Q: What does HSE06 give for Sr₅N₂S₂ (C2/m, No. 12)?
A: The theoretical band gap is 1.67 eV.

Q: What does HSE06 give for Zr₆NbRh₅ (Immm, No. 71)?
A: The theoretical band gap is 0.00 eV.

Task: estimate the HSE03 result for Fe₂Co₂Al₇ (C2/m, No. 12).
Answer: theoretical band gap 0.00 eV

Task: estimate the r2SCAN+SOC result for the (001) facet of CaMgIn (Pnma, No. 62) (8.7 Å thick film).
Answer: theoretical band gap 0.00 eV

Q: What does HSE06 give for V8CrW3 (C2/m)?
A: The theoretical band gap is 0.00 eV.

Task: estimate the r2SCAN+D3(BJ) result for the (010) surface of Sc6Sb3AsSe2 (C2/m) (5.9 Å film).
Answer: theoretical band gap 0.00 eV

Q: What does r2SCAN+rVV10 give for CoIrPt₄Al₈ (C2/m, No. 12)?
A: The theoretical band gap is 0.00 eV.

Q: What does HSE06 give for SrNi2Si2 (I4/mmm)?
A: The theoretical band gap is 0.00 eV.

Task: estimate the HSE06 result for BaAg₂SnTe₃Se (P1, No. 1).
Answer: theoretical band gap 0.82 eV

Q: What does HISS give for a 2D sheet of MgGa₂Te₄ (R3̄m, No. 166) (1-layer-thick film)?
A: The theoretical band gap is 1.21 eV.

Q: What does mBEEF give for the (110) facet of YLuS₃ (Cmcm, No. 63) (7.1 Å thick film)?
A: The theoretical band gap is 1.95 eV.

Q: What does HSE06 give for a (112̄0)-oriented film of FePt₂Au (approx. thickness 8 Å, Li instead of the outermost Au)?
A: The theoretical band gap is 0.00 eV.

Task: estimate the HSE06 result for the (100) facet of Ti₃MoC₄ (I4/mmm, No. 139) (4.3 Å thick film).
Answer: theoretical band gap 0.00 eV

Q: What does HSE06 give for a (100)-oriented film of Pd₂Au₆Al (thickness ≈ 14 Å, indices referred to the ordered cell)?
A: The theoretical band gap is 0.00 eV.

Q: What does HSE06 give for the (100) facet of AgZnVO₄ (I4̄, No. 82) (5.1 Å thick film)?
A: The theoretical band gap is 3.91 eV.

Q: What does PBEsol give for SrAu5Ga (I-4m2)?
A: The theoretical band gap is 0.00 eV.

Q: What does HSE06 give for the (101̄0) facet of Pb₆STe₅ (P3̄m1, No. 164) (11.7 Å thick film)?
A: The theoretical band gap is 0.88 eV.

Task: estimate the HSEsol result for the (110) facet of Cd₂SeTe (I4̄2d, No. 122) (4.4 Å thick film).
Answer: theoretical band gap 2.70 eV

Task: estimate the HSE06 result for La₅NO₂SeS₃ (Cm, No. 8).
Answer: theoretical band gap 2.27 eV

Task: estimate the HSE06 result for the (110) facet of full-Heusler TiRu₂Ge (6.4 Å thick film).
Answer: theoretical band gap 0.00 eV

Q: What does HSE06+D3 give for Hf₃S₄Se₂ (P31m, No. 157)?
A: The theoretical band gap is 1.62 eV.

Task: estimate the GW (G₀W₀@r2SCAN) result for the (010) facet of PbSnSTe (P2₁/m, No. 11) (6.5 Å thick film).
Answer: theoretical band gap 1.39 eV

Task: estimate the HSE06 result for Cu₂Sn₃ (P6₃/mmc, No. 194).
Answer: theoretical band gap 0.00 eV

Task: estimate the r2SCAN result for the (010) facet of Ag₂GeSbS₄ (Pmn2₁, No. 31) (12.0 Å thick film).
Answer: theoretical band gap 0.00 eV